- amorphous HfO2 film surface with an areal OH density of 6.7/nm², tetrakis(tert-butoxo)hafnium adsorbed on a full inhibitor layer of acetylacetone (enol) (bound by Hacac + OH* → C5H7O2* + H2O; 3.3 per nm²), 1.19 nm² cell: rev-vdW-DF2//r2SCAN+rVV10 (remark: not checked against measurements; crowded by its periodic images; one patch of a glass that a learned potential made) molecular E_ads, negative for exothermic adsorption -0.90 eV
- disordered RuO2 layer on Ru(0001), with 3.8 OH per nm² (a model of ruthenium's native oxide) versus amorphous HfO2 with 6.7 OH per nm², initial uptake of tetrakis(dimethylamido)hafnium after the inhibitor (dimethylamino)trimethylsilane (100 Pa; a layer with a one-molecule gap in each cell wherever it stays), precursor at 10 Pa: transition-state theory on rev-vdW-DF2//r2SCAN+rVV10 (no better than guessing on published processes) (remark: this method missed its lab check on sticking probabilities; first steps on ideal surfaces, not a film's selectivity; one patch of a glass that a learned potential made; this approach missed its lab check on selectivity; uptake on HfO2 is rough; uptake on oxidised Ru is rough) log10(rate on oxidised Ru / rate on HfO2) at 150 °C -2.3, log10(rate on oxidised Ru / rate on HfO2) at 250 °C -1.5
- ZrN (space group Fm-3m), coherent twin boundary through the anions on (111): PBEsol on r2SCAN geometries (remark: not checked against measurements) fault energy per unit area 1090 mJ/m²
- surface reaction Ti(NH2)Br2* + H* ⟶ Ti(NH2)Br* + HBr* on the N/Ti-terminated TiN(100) slab: rev-vdW-DF2 (remark: this method missed its lab check; the saddle is only one stage's, and another may be higher; freeing the products takes more than this barrier; DFT didn't follow the whole path; a reactant or product has no intact minimum) transition-state energy relative to the separately adsorbed reactants 1.98 eV
- atomic Br adsorbed on Ru(0001), with a quarter layer of O in hcp hollows (2×2), coverage 0.99 per nm²: vdW-DF2 min. d(Br–Ru), adsorbate Br to surface Ru 2.74 angstrom
- clean Al(111) surface after addition of 4.8 Cl/nm², recoil ejection of Cl from the surface, kick along the outward normal to the Cl atom, which has 1 Cl-Al bond to the surface and is outermost, 0.83 nm² cell at 0 K, one trajectory after a recoil of 6.594 eV: r2SCAN molecular dynamics peak retarding force on the recoiling chlorine atom 3.10 eV/Å, vertical distance risen by Cl at the point of strongest force 0.52 angstrom, angle between the flight direction and the surface normal as the Cl comes clear 3 °, E_kin,∥(Cl) on clearing the surface 0.00 eV, lattice kinetic energy as the departing Cl atom clears the slab 0.67 eV, maximum substrate atom displacement at the moment of Cl escape 0.55 angstrom
- amorphous InGaZnO4 of low density (5.24 g/cm³), Zn atom (bonded to 4 O; 3.98 Å from the defect) at an O vacancy holding one H (charge -1; as H on metal; the missing O was bonded to 2 Ga and 1 Zn; nearest metals Ga at 1.8 Å, Ga at 1.9 Å, Zn at 2.4 Å, Zn at 3.1 Å and Zn at 3.3 Å): r2SCAN (remark: such values missed their lab check; a learned potential made the glass; metals trap two of the electrons, and in HSE06 such forms are almost never as stable as charge +1) QCC C_Q for Zn-67 -15.7 MHz, EFG asymmetry parameter η 0.31
- gas-phase reaction TaCl5(OH2) → TaCl5 + H2O: r2SCAN-D4//PBE0-D3(BJ) (remark: not checked against measurements) bond dissociation enthalpy (BDE) at 298 K 69.5 kJ/mol
- gaseous As(SiH3), name: (silyl)arsenic: ωB97M-V//ωB97X-D3(BJ) ground-state multiplicity 3
- the gas-phase reaction Ru(C6H6) + Si(NH2)4 → RuH(NHSi(NH2)3)(C6H6), second reactant: a molecular model of an amino group; surface modeled: silicon nitride: transition-state theory with Eckart tunneling on ωB97M-V//ωB97X-D3(BJ) (ωB97X-V for some structures) (remark: not checked against measurements; in ωB97M-V at 300 °C it's limited by collisions, so only an upper bound; another of the model's groups binds in the highest saddle, which may lie too low; needs a change of spin, so may be far slower; overstated, as the saddle lies below the reactants) log10 of the high-pressure-limit rate constant (cm³ molecule⁻¹ s⁻¹) for the singlet pathway at 100 °C -9.5, log10 of the high-pressure-limit rate constant (cm³ molecule⁻¹ s⁻¹) for the singlet pathway at 200 °C -9.5, log10 of the high-pressure-limit rate constant (cm³ molecule⁻¹ s⁻¹) for the singlet pathway at 300 °C -9.5, log10 of the high-pressure-limit rate constant (cm³ molecule⁻¹ s⁻¹) for the singlet pathway at 400 °C -9.9
- oxygen vacancy near the Al2SiO5/GaN(0001) interface, 0.8 Å into the amorphous Al2SiO5 from interface 1, the Ga face, (0001), of GaN against Al2SiO5, total charge +1, reaction: H in the O vacancy → the vacancy + H on a nearby anion: HSE06 (remark: one path at one site in one model; not checked against measurements) forward barrier height 2.59 eV
- gas-phase dissociative electron attachment e⁻ + Mo(O)MeCl → MoMeCl + O⁻: r2SCAN-D4//ωB97X-D3(BJ) (remark: not checked against measurements) 0 K thermochemical limit for the reaction 5.24 eV
- α-cristobalite SiO2(101) with single silanols (one OH per surface Si) at 4.9 per nm², reaction O-HfCl3* + OH → O-HfCl2(OH)* + Cl (ligand's substitution by a radical; following O-H* + HfCl4 → O-HfCl3* + HCl; the grafted Hf is bonded to one O and one OH of the surface), 1.63 nm² cell: r2SCAN+rVV10 (remark: the saddle may be that of another motion) Bader charge on the reacting Hf atom in the transition state 2.61 e, Bader charge on the reacting Cl atom in the transition state -0.12 e, Bader charge on the reacting O atom in the transition state -1.24 e
- reaction Te(SiH3)Cl(g) → TeCl(g) + SiH3(g): CCSD(T)//ωB97X-D3(BJ) (remark: not checked against measurements) bond dissociation energy at 0 K 2.48 eV
- additional indium atom in the amorphous TiN matrix, relaxed from the largest voids, mean over sites: r2SCAN (remark: a learned potential made the glass) In Bader charge at the local minimum 0.00 e, In Bader volume at the local minimum 21.3 Å^3, magnetic moment of In at rest 0.0 μ_B, d_NN of In at its relaxed site 2.17 angstrom
- α-aluminum oxide, defect pair of magnesium on the aluminum site and hydrogen at an interstitial site, charge +2, spin 1, about C1 symmetry, nucleus: Al with 6 O at 1.83 to 2.01 Å, 1.99 Å from the atom with the most spin: DD-PBE0 on HSE06 geometries ²⁷Al quadrupolar coupling constant 5.68 MHz, N↑ − N↓ in the atom's Voronoi cell -0.011 electrons
- coherently strained Re film on bare ZrN(100), 3 monolayers: r2SCAN+rVV10 work function 4.35 eV, shortest interfacial bond length to substrate N 2.10 angstrom, mean Bader charge per first-layer atom -0.19 e, absolute Hirshfeld spin moment per atom of the top layer 0.00 μ_B, first moment of the top layer's d-projected DOS relative to E_F -0.89 eV
- amorphous gallium zinc oxide with an atomic Ga:Zn ratio of 2:1, O atom (neighbours Ga at 1.83 Å (which has 4 O), Ga at 1.83 Å (4 O), Zn at 2.07 Å (4 O); 2.55 Å from the defect) at an O vacancy (charge +1; the missing O was bonded to 2 Ga and 2 Zn; nearest metals Ga at 2.2 Å, Ga at 2.3 Å, Zn at 2.4 Å, Zn at 2.6 Å and Ga at 3.5 Å): HSE06 on r2SCAN geometries (remark: a learned potential made the glass; this form is never the stable one in HSE06) s-orbital spin population in the atom's PAW sphere 0.004 electrons, p spin population ρ_p inside the atom's PAW sphere 0.034 electrons
- SiH3SiH2SiH2* → SiH3SiH2* + SiH2* on Si-terminated RhSi(011) (MnP type, lattice parameters b < a < c): harmonic transition-state theory on optB88-vdW//rev-vdW-DF2 (remark: the same calculation in rev-vdW-DF2 missed its lab check on barriers; an adsorbate has partly split; the saddle has no imaginary mode on a rigid slab) 300 °C reverse rate constant per site at unit coverages, log10(k/s⁻¹) 3.1
- thermal ALD of TiAl on Al-terminated γ-TiAl(110) from Ti(C6H6)2, then AlH3(N(CH3)3), doses: 10 Pa for 2 s then 100 Pa for 10 s, with 5 s purges: a mean-field microkinetic model on r2SCAN+rVV10//rev-vdW-DF2 (worse than guessing on published processes) (remark: this model missed its lab check; the model has no sink for the precursor's carbon, so any that stays limits growth; some by-products' volatility is assumed; saturation is unsure, as dense layers rebuild the surface; the slab's lower magnetic state isn't used; no growth of TiAl, with solid TiC favoured; that may be false, as this functional puts deposition too far uphill; the lack of growth may be false, as a ligand can't leave in the model) net growth per cycle (GPC) of Al at 100 °C 0.00 atoms/nm², net growth per cycle (GPC) of Ti at 100 °C 0.00 atoms/nm²
- otherwise H-covered 4H-SiC(000-1), reaction C2H4(g) → C2H4* (addition to dangling bonds; one C atom bonds to each site) at two neighbouring top atoms (bare C and bare C), 0.98 nm² cell: RPBE//r2SCAN+rVV10 (remark: r2SCAN+rVV10 missed its lab check on barriers; a spin crossing wasn't calculated; its electronic state is in doubt) apparent activation energy (TS relative to the separated reactants) 0.33 eV, reverse activation barrier E_a(rev) 3.19 eV
- BiI3-type vanadium(III) bromide: r2SCAN+rVV10//rev-vdW-DF2 (remark: open d shells are described poorly without a U; only collinear orders in a small cell were searched) net moment m per formula unit 2 μ_B, max. atomic moment 1.92 μ_B
- aqueous ring-opening hydrolysis of Si(OH)2NH(SiH2NH) (a cluster representing silicon nitride) via H3PO4-assisted Si–N cleavage at Si(OH)2-NH, 3 further explicit waters, etchant at 1 mol/L, associative path: r2SCAN-D4/SMD//B3LYP-D4 (remark: this method missed its lab check; ωB97M-V's Si-N barriers are far below those from measured etch rates) Gibbs free energy barrier at 25 °C (largest rise from the reactants or any preceding minimum) 15.0 kJ/mol, lg(k/s⁻¹) per bond from Eyring theory at 25 °C and c(etchant) = 1 mol/L 10.2
- bare Mo(110), MoCl5 adsorbed on a full inhibitor layer of HCOOH (bound by HCOOH → CHO2* + ½ H2; 7.2 per nm²), 1.54 nm² cell: transition-state theory on rev-vdW-DF2//r2SCAN+rVV10 (remark: not checked against measurements; each molecule is taken to wait as the bound ion; the adsorbed precursor is ionized, so this holds only at about one per cell; with estimated vibrations) Arrhenius E_a for molecular desorption at 400 °C 1.25 eV, base-10 logarithm of the rate constant for desorption of the intact molecule in s⁻¹ at 250 °C 4.7, base-10 logarithm of the rate constant for desorption of the intact molecule in s⁻¹ at 400 °C 7.5, base-10 logarithm of the rate constant for desorption of the intact molecule in s⁻¹ at 550 °C 9.2